First-principles data

With RPBE on r2SCAN+rVV10 geometries, we obtain for single Sc atom on suspended single-layer 1T-HfS2 with one V_S in the top face (remark: the same calculation in r2SCAN+rVV10 missed its lab check; may not be converged) a relative energy of the permeation transition state (reference: isolated atom) of -1.40 eV and a saddle-point energy for permeation through the sheet, relative to an adatom on the pristine sheet of 2.42 eV.

Calculations on the reaction N-H* + FeCp2 → N-Fe(C5H5)* + CpH (first ligand exchange) on β-Si3N4(0001) with mixed NH2 (6.0 per nm²) and NH (6.0 per nm²) termination (cell cross-section 1.50 nm² parallel to the surface) with ωB97M-V//r2SCAN+rVV10 (remark: r2SCAN+rVV10 missed its lab check on barriers; a spin crossing wasn't calculated; its electronic state is in doubt) yield a ΔE‡ (from the adsorbed state) of 2.80 eV, a saddle-point energy relative to the separated reactants of 2.23 eV, an energy barrier of the reverse surface reaction, from adsorbed products of 0.94 eV and an overall barrier height, largest energy difference between any state and a later, higher one, counting desorption of 2.80 eV.

Calculations on the band of the W-O stretch of O bonded to three Hf and W (mixed with the symmetric Hf-O stretch of O bonded to three Hf and W; one mode per cell) at the reacting site after the step O-H* + WF6 → O-WF5* + HF on hydroxylated m-HfO2(-111) with 2.3 terminal and 2.3 bridging OH groups per nm² (cell covering 1.3 square nanometres) with r2SCAN+rVV10 (remark: not checked against measurements; other bonds also changed, which the equation doesn't show; the product may have lower forms) yield a per-cell infrared absorption intensity for light polarized normal to the surface of 110 km/mol.

With HSE06 on r2SCAN+rVV10 geometries, we obtain for cation-codoped polar orthorhombic Hf0.5Zr0.5O2 containing Ca (6.25% of cation sites) and Ta (12.5% of cation sites) (stress-free, one Hf13Zr13Ta4Ca2O64 SQS, homogeneous ferroelectric reversal along the tetragonal-mediated path) (remark: not checked against measurements; the tetragonal structure is distorted) a ferroelectric switching barrier of 47.6 meV per formula unit.

Calculations on the In(i) defect in cubic O3Y2 (No. 206) (at the energy minimum of the migration path) with PBEsol (remark: not checked against measurements) yield a relaxation volume of the defect with charge +3, electron chemical potential at the VBM of 11.9 Å3 and a relaxation volume ΔV_rel of the +3 charge state, Fermi energy at the conduction band edge of 24.1 Å3.

With r2SCAN molecular dynamics, we obtain for the recoil ejection of Al from the surface of AlN(0001) with an F to top-Al ratio of 3:4 (out-of-plane outward kick to Al, recoil energy 18.23 eV, surface bonds 3 Al-N and 2 Al-F, 1.69 Å below the highest atom, 1.00 nm² cell, T 0 K, one MD run) a displacement of Al along the outward surface normal after 4.78 fs of 0.54 angstrom, a displacement of Al along the outward surface normal after 9.96 fs of 1.07 angstrom, a displacement of Al along the outward surface normal after 14.83 fs of 1.52 angstrom, a displacement of Al along the outward surface normal after 21.13 fs of 2.06 angstrom, a displacement of Al along the outward surface normal after 26.78 fs of 2.50 angstrom and a displacement of Al along the outward surface normal after 34.02 fs of 3.04 angstrom.

With PBEsol on r2SCAN geometries, we obtain for the Pt(i) defect in MoN (No. 62) (remark: not checked against measurements; the perfect host can distort, which makes this less sure; it pushes an atom of N off its site) a Pt defect formation energy (reference: elemental bulk Pt) of 7.88 eV.

Calculations on one additional O atom incorporated in an amorphous W2N matrix (energetically most favourable site in one cell, with tungsten neighbours 2.09, 2.16, 2.22 and 2.25 Å away, ZPVE omitted) with r2SCAN (remark: not checked against measurements; a site's energy may be too low, if the glass itself settled; a cell of the glass isn't fully settled; a most stable site has a host atom moved to another place, and a lower one may have been missed; a learned potential made the glass) yield a solution energy per atom at the most stable site relative to triplet O2 gas of -3.74 eV.

Calculations on a Ni atom (in C10H10Ni; bonded to 8 C) of reacted NiCp2 (inserted into a surface Si-Si bond) on Si(100)-(2×1), with one OH and one H on each dimer, and every OH on the same side of the row (coverage 0.85 per nm²) with PBEsol ΔSCF on r2SCAN+rVV10 geometries (remark: not checked against measurements; the surface is metastable, as it has a lower form; other products may be lower; less sure for a transition metal in a compound) yield a Ni 2p3/2 core-level shift with respect to Ni bound to 4 C atoms in gaseous Ni(CO)4 of -3.72 eV.

With G0W0@ωB97X-D3(BJ)//ωB97X-D3(BJ), we obtain for gaseous Ir(Me-amd)(C2H4)2 (name: (N,N'-dimethylacetamidinato)bis(ethylene)iridium) (remark: not checked against measurements) an EB of occupied level 1 (numbered from the HOMO, degenerate levels grouped) of 6.9 eV, an EB of occupied level 2 (numbered from the HOMO, degenerate levels grouped) of 7.5 eV, an EB of occupied level 3 (numbered from the HOMO, degenerate levels grouped) of 7.6 eV, an EB of occupied level 4 (numbered from the HOMO, degenerate levels grouped) of 8.3 eV, an EB of occupied level 5 (numbered from the HOMO, degenerate levels grouped) of 9.0 eV and an EB of occupied level 6 (numbered from the HOMO, degenerate levels grouped) of 9.7 eV.

With HISS, we obtain for interstitial hydrogen close to the interface between Al2O3 and In0.5Ga0.5As(110) (0.1 Å into the amorphous Al2O3 from interface 2, the lower (110) face of In0.5Ga0.5As against Al2O3, bonded to 1 As at charge +1, bonded to 1 As at charge -1) (remark: one site in one model; one charge is only metastable; the same calculation in HSE06 missed its lab check) a +1/0 trap level above the In0.5Ga0.5As valence band edge of 1.61 eV.

With HSE06, we obtain for the Ga(Al)–H(i) pair in sapphire (Al2O3) (charge 0, spin 1/2, about C3 symmetry, nucleus: O with 4 Al at 1.87 to 1.99 Å and 1 H at 2.02 Å, 2.02 Å from the atom with the most spin, mean of 3 alike) (remark: this charge is never the stable one) a ¹⁷O principal hyperfine coupling constant (smallest in magnitude) of -27.1 MHz, a principal component of A(¹⁷O) with the second-largest magnitude of -27.2 MHz, a ¹⁷O A-tensor eigenvalue of largest magnitude of -54.9 MHz and a core-polarization contribution to the ¹⁷O isotropic hyperfine coupling constant of 6.87 MHz.

Calculations on WO3(001) (monoclinic, initially bare) after O → S substitution at 1.8 nm⁻² (simulation cell with a 1.08 nm² cross-section parallel to the surface) with HSE06//r2SCAN+rVV10 yield a highest occupied state of the slab's upper half relative to the vacuum level of -8.17 eV and an E_CBM − E_vac for the slab's top half of -6.23 eV.

With harmonic transition-state theory on RPBE//rev-vdW-DF2, we obtain for SiH3N(CH3)2* → SiH2N(CH3)2* + H* on F-precovered, Si-terminated tetragonal MoSi2(112) (14.5 F/nm²) (1.24 nm² of surface per periodic cell) (remark: the surface itself rearranges; the layer has a lower arrangement that the search missed; the barrier may be too high, as the path starts above the reactants' lowest state; the layer rearranges into a higher form than its reference, and a lower one may exist; may include a further rebuilding of the surface; may be too fast, as any rise to the separated fragments isn't counted; the reactant is unbound in this method, so this means little) a log10 of the forward rate constant in s⁻¹ at 200 °C of -2.5, a log10 of the forward rate constant in s⁻¹ at 300 °C of 0.3 and a log10 of the forward rate constant in s⁻¹ at 400 °C of 2.3.

With r2SCAN, we obtain for cleavage fracture on (001) planes in O2Ru (No. 136) (rutile structure, cleaved between atomic layers 1.55 Å apart, both surfaces terminated by Ru and O) (remark: alternating moments, which are left out, would lower it) an unrelaxed E_sep (opening δ = 1.05 Å) of 3.734 J m⁻², an unrelaxed E_sep (opening δ = 1.4 Å) of 4.387 J m⁻², an unrelaxed E_sep (opening δ = 1.9 Å) of 4.857 J m⁻², an unrelaxed E_sep (opening δ = 2.6 Å) of 5.112 J m⁻², an unrelaxed E_sep (opening δ = 3.6 Å) of 5.211 J m⁻² and an ideal work of separation (rigid, fully separated) of 5.233 J m⁻².

With harmonic transition-state theory on optB88-vdW//rev-vdW-DF2, we obtain for SiFI(a) → SiF(a) + I(a) on Ti5Si3(0001)-Si/Ti (remark: the same calculation in rev-vdW-DF2 missed its lab check on barriers; the program warned about an electronic state; the barrier may be far too high, as the top wasn't joined to the reactant; no saddle, as the path falls straight to the products) a log10 of the forward rate constant in s⁻¹ at 200 °C of 5.5, a log10 of the forward rate constant in s⁻¹ at 300 °C of 6.7, a log10 of the forward rate constant in s⁻¹ at 400 °C of 7.6 and a log10 of the reverse rate constant in s⁻¹ at 300 °C, per site at unit coverages of -1.0.

With HSE06-D3(BJ)//r2SCAN+rVV10, we obtain for the reaction O-H* + GaMe3 → O-GaMe2* + CH4 (first ligand exchange) on hydroxylated anatase TiO2(001), with 4.7 terminal OH per nm² (1.28 nm² cell) (remark: not checked against measurements) a reactant adsorption energy (negative if bound) of -1.01 eV, an E(separated products) − E(separated reactants) of -1.58 eV, a reaction energy at the most stable site found, from separated reactants to separated products of -2.11 eV, a product-complex energy relative to the separated reactants (products adsorbed, not yet desorbed) of -1.78 eV and an energy required to desorb the gaseous product of 0.20 eV.

With HSE06 on r2SCAN geometries, we obtain for a Ga atom (bonded to 4 O; 3.95 Å from the defect) at an O vacancy with two H 3.6 and 3.9 Å away (charge +2; as one H on metal and a hydroxyl; the missing O was bonded to 1 In and 3 Zn; the metals nearest to the vacant site are Zn at 1.7 Å, Zn at 2.2 Å, Zn at 2.2 Å, In at 2.5 Å and Zn at 3.0 Å) in amorphous oxide with a metal composition of In:Ga:Zn = 2:1:3 (remark: such values missed their lab check; a learned potential made the glass) a ⁷¹Ga quadrupolar coupling constant C_Q of 20.9 MHz.

With CCSD(T)//ωB97X-D3(BJ), we obtain for the gas-phase dissociative electron attachment e⁻ + TiCl4(AsH3) → TiCl4⁻ + AsH3 (remark: not checked against measurements; some of this molecule's thresholds have a large triples correction) a thermochemical threshold Eth(0 K) of -2.71 eV.

Calculations on the arsenic recoil atom in As2GaIn (CuAu-type ordered zinc blende, 2 Ga + 2 In nearest neighbours, 144-atom supercell, 0 K, PKA along [1 -0.03 0.14], 47° from the nearest bond, impact parameter 1.8 Å to the Ga atom 4.5 Å ahead along the path, single trajectory at E_PKA = 11.9 eV) with r2SCAN molecular dynamics yield an E_kin of the PKA at 678.45 fs of 0.07 eV.

Calculations on O vacancy decorated with 2 H atoms near the (001) interface of monoclinic HfO2 on amorphous SiO2 (d = 0.2 Å from interface 1 into m-HfO2) with r2SCAN (remark: one site in one model; the defect moves or rebonds away from this site; a nearby site is lower; a lower state of another sort isn't counted; includes a wider rearrangement of the stack; not checked against measurements) yield an EB (positive = exothermic binding) from 2 atomic H, same charge +2 on both sides of the reaction of 4.25 eV.

With HSE06, we obtain for V_Ge near the interface of HfO2/SiO2 on Si0.5Ge0.5(001) strained to Si (depth 1.7 Å into Si0.5Ge0.5 from interface 1 (top Si0.5Ge0.5(001)/SiO2 interface), bonded to 4 Si) (remark: one site in one model; a nearby site is lower; a lower state of another sort isn't counted; includes a wider rearrangement of the stack; not converged with the cell's size; this method missed its lab check) a disproportionation energy U_eff for 2 D^q → D^(q+1) + D^(q−1), q = -1 of 0.44 eV.

Calculations on a surface Cu atom (bonded to 8 Cu, and to N of the adsorbate; 0.2 Å above the adsorbate-free surface's top heavy atom; one of 3 alike) beside reacted Sn(NMe2)4 (split into C6H18N3Sn (on Cu) and C2H6N (on Cu)) on adsorbate-free Cu(100) (areal coverage of 0.99 per square nanometer) with r2SCAN ΔSCF on r2SCAN+rVV10 geometries (remark: its lab check passed, but had no case like this; other products may be lower) yield a Cu 2p3/2 BE (vs. EF, one-point calibration to experiment) of 932.40 eV, an EB(Cu 2p3/2) − EB(substrate Cu 2p3/2) of -0.40 eV, an initial-state term of ΔEB(Cu 2p3/2) relative to the substrate line of -0.37 eV and a Cu 2p3/2 final-state shift vs. the substrate line of -0.03 eV.

Calculations on the precursor complex in the gas-phase ligand metathesis of MoH2Cl3 with AlH3 giving MoH3Cl2 and AlH2Cl (in the doublet electronic state) with r2SCAN-D4//ωB97X-D3(BJ) (remark: not checked against measurements) yield an enthalpy at 298 K with respect to the infinitely separated reactants of -100.9 kJ mol⁻¹.

Calculations on an O atom (neighbours In at 2.12 Å (which has 6 O), In at 2.16 Å (6 O), In at 2.17 Å (6 O), In at 2.26 Å (5 O)) in amorphous oxide with a metal composition of In:Ga:Zn = 4:1:1 (sample 5, generated by quenching, no defect introduced) with r2SCAN ΔSCF (remark: not checked against measurements; a learned potential made the glass) yield an O 1s core-level shift (CLS) from the mean O binding energy in the pristine film of 0.10 eV.

With r2SCAN+rVV10, we obtain for the reaction GaCH3* → Ga* + CH3* (decomposition of an adsorbed fragment; the group's CH3 moves to a surface Ge atom that is two bonds from its site) bridging the two atoms of one dimer (Si and Si) on otherwise bare Si0.5Ge0.5(001)-2×1 surface, biaxially strained by −2.0% to match the in-plane lattice of Si (cell cross-section 2.36 nm² parallel to the surface) (remark: this method missed its lab check on barriers; one random arrangement of the alloy; the surface rearranged as it relaxed) an activation barrier relative to the start of the reaction pathway of 0.97 eV and an activation energy for the back reaction of 1.56 eV.

Calculations on cation–anion codoped Pca2₁ ZrO2 (Sc on 6.25% of cation sites, Cl on 3.12% of anion sites) (mechanically free, single Zr30Sc2O62Cl2 SQS, monodomain, long axis as 1, polarization as 3, sign of P taken from the fluorite reference) with PBEsol (remark: not checked against measurements) yield a piezoelectric stress coefficient e33 of -1.74 C m⁻², a piezoelectric stress coefficient e31 of -1.73 C m⁻², a piezoelectric stress coefficient e32 of -1.88 C m⁻², a piezoelectric stress coefficient e15 of -0.31 C m⁻² and a piezoelectric stress coefficient e24 of 0.69 C m⁻².

With LAK on r2SCAN geometries, we obtain for an O atom (bonded to 4 In at 2.13 to 2.42 Å) in a-In-Ga-O (cation ratio In:Ga = 3:1) (sample 7, generated by quenching, no defect introduced) (remark: such values missed their lab check; a learned potential made the glass) a ¹⁷O NMR quadrupolar coupling parameter C_Q of 2.23 MHz.

With r2SCAN+rVV10, we obtain for a wurtzite-phase Ga0.67Sc0.33N (0001) layer between two grounded B-terminated TiB2 (0001) contacts (8 cation planes thick, ordered alloy with zigzag chains of the rarer cation, AlB2-type TiB2 strained to fit the film, single domain) (remark: this method missed its lab check; the electrode is strained by up to 5.3%; an electrode reconstructed; an interface reacted; includes any change in the interface's bonding) a change in electron barrier height on polarisation reversal (pointing away from the electrode minus towards it) of -0.94 eV and an eff. screening length of -0.034 angstrom.

With r2SCAN, we obtain for the Sc(Ga)–N(i) pair in hexagonal GaN (total magnetic moment 2 μB for q = +1 and 1 μB for q = 0) a mass-weighted lattice relaxation ΔQ between the +1 and 0 charge states of 2.40 amu^½ Å and a ΔR_max between charge states +1 and 0 of 0.23 angstrom.

With r2SCAN, we obtain for an O atom (bonded to 2 Ga and 1 Zn; 3.95 Å from the defect) at an O vacancy (charge +2; the missing O was bonded to 2 Ga and 2 Zn; nearest metals Ga at 2.2 Å, Ga at 2.4 Å, Zn at 2.5 Å, Zn at 2.8 Å and Ga at 3.4 Å) in a-Ga-Zn-O (cation ratio Ga:Zn = 5:1) (remark: not checked against measurements; a learned potential made the glass; without the cell's charged background, about 0.2 eV higher per unit of positive charge; with the core hole its sign may differ) an initial-state O 1s core-level binding energy shift relative to the O average in the defect-free film of 0.07 eV and a defect-induced initial-state shift in the O 1s binding energy of the same atom of 0.47 eV.

With RPBE//rev-vdW-DF2, we obtain for the reaction Ti(N(CH3)2)3Cp(g) + N2H4(g) → TiN(s) + CpH(g) + HN(CH3)2(g) + 2 CH3NCH2(g) + 1/2 H2(g) + NH3(g) (remark: this method missed its lab check, putting depositions too far uphill) a ΔE_rxn (electronic) of -0.74 eV, a Gibbs reaction energy at 200 °C, all gases at 1 bar each of -3.64 eV, a Gibbs reaction energy at 300 °C, all gases at 1 bar each of -4.17 eV and a Gibbs reaction energy at 400 °C, all gases at 1 bar each of -4.69 eV.